Simulation summary

| formula | system | theory | remark | result |
|---|---|---|---|---|
| Mg_3 cluster on Si(100)-(2×1) with H on both dimer atoms, one apiece | most favorable adsorption geometry found, cluster unreacted with the surface | rev-vdW-DF2 | the same calculation in r2SCAN+rVV10 missed its lab check | E/atom above the bulk metal 0.97 eV; binding energy per atom relative to free atoms (positive = bound) 0.40 eV |
| Cu_6 cluster on the clean IrO2(110) surface | most favorable adsorption geometry found, cluster unreacted with the surface | RPBE | the same calculation in r2SCAN+rVV10 missed its lab check; the thin slab distorts | E/atom above the bulk metal 0.33 eV; binding energy per atom relative to free atoms (positive = bound) 2.71 eV; reaction energy for dissociation into adsorbed fragments of 4 and 2 atoms -0.13 eV; reaction energy for dissociation into adsorbed fragments of 3 and 3 atoms 0.50 eV |
| a 5-atom Co cluster on β-Si3N4(10-10) with 4.5 NH2 and 4.5 NH per nm² | lowest form found, unreacted with the surface | DFT (PBEsol) | the same calculation in r2SCAN+rVV10 missed its lab check; rests on an intact structure that is metastable against reacting with the surface | E/atom above the bulk metal 2.25 eV; binding energy per atom relative to free atoms (positive = bound) 3.57 eV; reaction energy for dissociation into adsorbed fragments of 3 and 2 atoms 3.07 eV |